DFT results

At the rev-vdW-DF2 level, cyclo[CH2CH2CHCHCH] adsorbed on Mo/N-terminated β-Mo2N(001) (remark: this method missed its lab check) shows a formation energy (reference species: CH$_4$(g), H$_2$(g)) of 3.15 eV.
At the r²SCAN+rVV10//rev-vdW-DF2 level, Al atom adsorbed on the Ru(0001) surface (remark: the same calculation in rev-vdW-DF2 missed its lab check) shows a formation energy relative to Al(s) of -0.79 eV.
At the r²SCAN+rVV10//rev-vdW-DF2 level, CHCHCCH on Mo(110) (remark: the same calculation in rev-vdW-DF2 missed its lab check) shows a formation energy (reference species: CH$_4$(g), H$_2$(g)) of 2.71 eV.
At the DD-PBE0 level, interstitial O$_2$ in a-InGaZnO with In:Ga:Zn = 5:1:6 (at a site beside a void where it rests at charge 0 as a triplet O2 molecule, with O bonded to no metal, and O bonded to In at 2.60 Å, Fermi level at the conduction band minimum, against O2 gas) (remark: a learned potential made the glass; not checked against measurements, and a related check on crystals missed; without dispersion; one site in one model) shows a ΔE$_f$ (charge 0) of 1.28 eV, a ΔE$_f$ (charge -1) of 0.29 eV and a ΔE$_f$ (charge -2) of -0.23 eV.
According to optB88-vdW//rev-vdW-DF2, cyclo[C(CH3)CH2CH2CHCH] adsorbed on Al/Sc-terminated Al3Sc(111) (remark: the same calculation in rev-vdW-DF2 missed its lab check) has a formation energy (reference species: CH$_4$(g), H$_2$(g)) of 4.87 eV.
At the rev-vdW-DF2 level, Co(CO)(NO) adsorbed on Si-terminated CoSi2(111) (remark: this method missed its lab check) shows an E$_{form}$ (ref. Co(s), CH$_4$(g), H$_2$O(g), NH$_3$(g), H$_2$(g)) of 3.07 eV.
At the RPBE//rev-vdW-DF2 level, SiI2OCH(CH2N(CH3)2)(CH3) adsorbed on Ni/Si-terminated NiSi(111) (remark: the same calculation in rev-vdW-DF2 missed its lab check) shows a formation energy (against CH4(g), NH3(g), H2O(g), SiH4(g), HI(g) and H2(g)) of 3.58 eV.
At the HSE06 (relaxed in HSE06) level, F on O's site in amorphous InGaZnO4 (at an O site originally bonded to Ga at 1.82 Å, Zn at 2.01 Å, In at 2.11 Å, Fermi level at the conduction band minimum, against ½F2 and ½O2) (remark: a learned potential made the glass; not checked against measurements; one site in one model; the ion has left its site, so it's more like an interstitial near a neutral vacancy) shows a ΔE$_f$ (charge -1) of 0.07 eV.
At the DD-PBE0 level, N occupying the oxygen site in amorphous 1:1:4 In-Ga-Zn oxide (at an O site originally bonded to Zn at 1.99 Å, Zn at 2.03 Å, Zn at 2.04 Å, Zn at 2.09 Å, Fermi level at the conduction band minimum, against ½N2 and ½O2) (remark: a learned potential made the glass; not checked against measurements, and a related check on crystals missed; a single hole may be bound too weakly; one site in one model) shows a ΔE$_f$ (charge 0) of 4.68 eV.
According to optB88-vdW//rev-vdW-DF2, Al/Rh-terminated RhAl(110) with adsorbed AlClF (remark: the same calculation in rev-vdW-DF2 missed its lab check) has a formation energy w.r.t. Al(s) + HCl(g) + HF(g) + H$_2$(g) of -4.39 eV.
According to r²SCAN+rVV10//rev-vdW-DF2, the SiI$_2$OCH(CH$_2$N(CH$_3$)$_2$)(CH$_3$) adsorbate on Si-terminated NiSi$_2$(111) (remark: the same calculation in rev-vdW-DF2 missed its lab check) has a formation energy (against CH4(g), NH3(g), H2O(g), SiH4(g), HI(g) and H2(g)) of 0.79 eV.
According to r²SCAN+rVV10//rev-vdW-DF2, CH$_3$CH(CH$_2$)NC(CH$_3$)NC(CH$_2$)CH$_3$ on Cu(111) (remark: the same calculation in rev-vdW-DF2 missed its lab check) has an E$_f$ [CH$_4$(g)/NH$_3$(g)/H$_2$(g) reference] of 8.35 eV.